First-principles data

[HSE06] Hg₃Pb₂Te₅ (#119): calculated smallest direct gap = 1.096 eV
[SCAN] Zn₂P₂O₇ (#14): calculated smallest direct gap = 4.994 eV
[r2SCAN+D3(BJ)] C₈H₄N₂S₂ (#14), at 3 GPa: calculated smallest direct gap = 2.914 eV
[HSE06] Sr₃Sb₂P (#189), +1.2% shear strain between [1-100] and [11-20]: calculated smallest direct gap = 1.416 eV, energy relative to the unstrained cell = 0.302 meV/atom, shear stress = 0.235 GPa